First-principles data

YAgO2 in P63/mmc was studied in r2SCAN shifted to the HSE06 gap, where its zero-frequency electronic refractive index equals 2.06, its electronic dielectric constant equals 4.23, its n at 589 nm equals 2.12, its zero-frequency electronic birefringence Δn(0) equals 0.068, its Δn at 589 nm equals 0.088 and its Abbe value equals 22.
Rb$_3$GeS$_3$ in C2/m was studied in r2SCAN+rVV10 shifted to the HSE06 gap, where its zero-frequency electronic refractive index equals 1.97, its electronic dielectric constant equals 3.88, its n at 589 nm equals 2.05, its zero-frequency electronic birefringence Δn(0) equals 0.023, its Δn at 589 nm equals 0.006 and its Abbe value equals 15.
C17H11NdO11 in P-1 was studied in r2SCAN+rVV10 shifted to the HSE06 gap, where its zero-frequency electronic refractive index equals 1.80, its electronic dielectric constant equals 3.23, its n at 589 nm equals 1.85, its zero-frequency electronic birefringence Δn(0) equals 0.355, its Δn at 589 nm equals 0.399 and its Abbe value equals 21.
SrAuF$_6$ (strontium gold fluoride) in C2/m was studied in r2SCAN shifted to the HSE06 gap, where its zero-frequency electronic refractive index equals 1.84, its electronic dielectric constant equals 3.37, its n at 589 nm equals 2.06, its zero-frequency electronic birefringence Δn(0) equals 0.283, its Δn at 589 nm equals 0.614 and its direct absorption onset at α = 1 μm⁻¹ equals 2.31 eV.
layered perovskite potassium tetrafluorozincate was studied in r2SCAN shifted to the HSE06 gap, where its zero-frequency electronic refractive index equals 1.43, its electronic dielectric constant equals 2.05, its n at 589 nm equals 1.44, its zero-frequency electronic birefringence Δn(0) equals 0.000, its Δn at 589 nm equals 0.000 and its Abbe value equals 99.
MgNiTiO(PO$_4$)$_2$ in Pnma was studied in r2SCAN+U shifted to the HSE06 gap, where its zero-frequency electronic refractive index equals 1.78, its electronic dielectric constant equals 3.17, its n at 589 nm equals 1.81, its zero-frequency electronic birefringence Δn(0) equals 0.043, its Δn at 589 nm equals 0.049 and its Abbe value equals 35.
TlCr$_3$O$_8$ (thallium chromium oxide) in P$\bar{3}$ was studied in r2SCAN+U shifted to the HSE06 gap, where its zero-frequency electronic refractive index equals 2.23, its electronic dielectric constant equals 4.96, its n at 589 nm equals 2.36, its zero-frequency electronic birefringence Δn(0) equals 0.025, its Δn at 589 nm equals 0.060 and its Abbe value equals 11.
MnAlF5 in Immm was studied in r2SCAN+U shifted to the HSE06 gap, where its zero-frequency electronic refractive index equals 1.41, its electronic dielectric constant equals 2.00, its n at 589 nm equals 1.42, its zero-frequency electronic birefringence Δn(0) equals 0.013, its Δn at 589 nm equals 0.013 and its Abbe value equals 100.
Within r2SCAN+rVV10 shifted to the HSE06 gap, NbPOCl$_8$ in Pnma is found to have a zero-frequency electronic refractive index of 1.91, an electronic dielectric constant of 3.65, a n at 589 nm of 1.99, a zero-frequency electronic birefringence Δn(0) of 0.123, a Δn at 589 nm of 0.151 and an Abbe value of 15.
Within r2SCAN+U shifted to the HSE06 gap, SrMn2(PO4)2 in P-1 is found to have a zero-frequency electronic refractive index of 1.66, an electronic dielectric constant of 2.76, a n at 589 nm of 1.68, a zero-frequency electronic birefringence Δn(0) of 0.011, a Δn at 589 nm of 0.011 and an Abbe value of 63.
InPuO$_4$(OH)$_2$ in P$\bar{1}$ was studied in r2SCAN shifted to the HSE06 gap, where its zero-frequency electronic refractive index equals 2.10, its electronic dielectric constant equals 4.39, its n at 589 nm equals 2.19, its zero-frequency electronic birefringence Δn(0) equals 0.374, its Δn at 589 nm equals 0.422 and its Abbe value equals 14.
Within r2SCAN shifted to the HSE06 gap, Fr$_2$LuAgF$_6$ (francium lutetium silver fluoride) in Fm$\bar{3}$m is found to have a zero-frequency electronic refractive index of 1.59, an electronic dielectric constant of 2.53, a n at 589 nm of 1.60, an Abbe value of 76, a direct absorption onset at α = 1 μm⁻¹ of 6.33 eV and a computed onset–gap separation (E$_{onset}$ − E$_{gap}$) of 1.20 eV.
Within r2SCAN+rVV10 shifted to the HSE06 gap, Cs$_3$ICl$_2$ in P$\bar{3}$m1 is found to have a zero-frequency electronic refractive index of 1.64, an electronic dielectric constant of 2.68, a n at 589 nm of 1.66, a zero-frequency electronic birefringence Δn(0) of 0.008, a Δn at 589 nm of 0.009 and an Abbe value of 35.
Within r2SCAN shifted to the HSE06 gap, Mg$_2$SbO$_2$(AsO$_4$) in Cmcm is found to have a zero-frequency electronic refractive index of 1.84, an electronic dielectric constant of 3.37, a n at 589 nm of 1.87, a zero-frequency electronic birefringence Δn(0) of 0.083, a Δn at 589 nm of 0.093 and an Abbe value of 34.
Tl$_3$Pu$_3$HfS$_8$ (thallium plutonium hafnium sulfide) in R$\bar{3}$m was studied in r2SCAN+rVV10 shifted to the HSE06 gap, where its zero-frequency electronic refractive index equals 2.58, its electronic dielectric constant equals 6.64, its n at 589 nm equals 3.06, its zero-frequency electronic birefringence Δn(0) equals 0.182, its Δn at 589 nm equals 0.636 and its direct absorption onset at α = 1 μm⁻¹ equals 2.05 eV.
NaBiCd$_2$F$_8$ (sodium bismuth cadmium fluoride) in I4/mmm was studied in r2SCAN shifted to the HSE06 gap, where its zero-frequency electronic refractive index equals 1.64, its electronic dielectric constant equals 2.68, its n at 589 nm equals 1.65, its zero-frequency electronic birefringence Δn(0) equals 0.011, its Δn at 589 nm equals 0.012 and its Abbe value equals 48.
Within r2SCAN+U shifted to the HSE06 gap, Ni$_2$PdF$_8$ (nickel palladium fluoride) in C2/m is found to have a zero-frequency electronic refractive index of 1.88, an electronic dielectric constant of 3.52, a n at 589 nm of 1.98, a zero-frequency electronic birefringence Δn(0) of 0.187, a Δn at 589 nm of 0.249 and an Abbe value of 9.2.
Within r2SCAN shifted to the HSE06 gap, LaAs$_2$ (lanthanum diarsenide) in Cc is found to have a zero-frequency electronic refractive index of 3.91, an electronic dielectric constant of 15.3, a n at 589 nm of 4.95, a zero-frequency electronic birefringence Δn(0) of 0.136, a Δn at 589 nm of 0.520 and a direct absorption onset at α = 1 μm⁻¹ of 1.41 eV.
Within r2SCAN+rVV10 shifted to the HSE06 gap, CsKGeSe$_2$S in C2/m is found to have a zero-frequency electronic refractive index of 2.03, an electronic dielectric constant of 4.13, a n at 589 nm of 2.12, a zero-frequency electronic birefringence Δn(0) of 0.166, a Δn at 589 nm of 0.203 and an Abbe value of 15.
Within r2SCAN shifted to the HSE06 gap, NaPr$_3$Ge$_4$O$_{13}$ in P$\bar{1}$ is found to have a zero-frequency electronic refractive index of 1.83, an electronic dielectric constant of 3.35, a n at 589 nm of 1.86, a zero-frequency electronic birefringence Δn(0) of 0.041, a Δn at 589 nm of 0.043 and an Abbe value of 48.
KMgP3O9 in R3 was studied in r2SCAN shifted to the HSE06 gap, where its zero-frequency electronic refractive index equals 1.49, its electronic dielectric constant equals 2.22, its n at 589 nm equals 1.50, its zero-frequency electronic birefringence Δn(0) equals 0.013, its Δn at 589 nm equals 0.013 and its Abbe value equals 85.
rhombohedral CeCl6K3 in R-3 was studied in r2SCAN+U shifted to the HSE06 gap, where its zero-frequency electronic refractive index equals 1.50, its electronic dielectric constant equals 2.26, its n at 589 nm equals 1.52, its zero-frequency electronic birefringence Δn(0) equals 0.007, its Δn at 589 nm equals 0.007 and its Abbe value equals 62.
InIrSe$_3$ (indium iridium selenide) in R$\bar{3}$ was studied in r2SCAN+rVV10 shifted to the HSE06 gap, where its zero-frequency electronic refractive index equals 3.61, its electronic dielectric constant equals 13.1, its n at 589 nm equals 3.18, its zero-frequency electronic birefringence Δn(0) equals 0.211, its Δn at 589 nm equals 1.463 and its direct absorption onset at α = 1 μm⁻¹ equals 1.14 eV.
PbYCuSe$_3$ (lead yttrium copper selenide) in Cmcm was studied in r2SCAN shifted to the HSE06 gap+SOC, where its zero-frequency electronic refractive index equals 3.14, its electronic dielectric constant equals 9.86, its n at 589 nm equals 4.00, its zero-frequency electronic birefringence Δn(0) equals 0.222, its Δn at 589 nm equals 0.390 and its direct absorption onset at α = 1 μm⁻¹ equals 1.95 eV.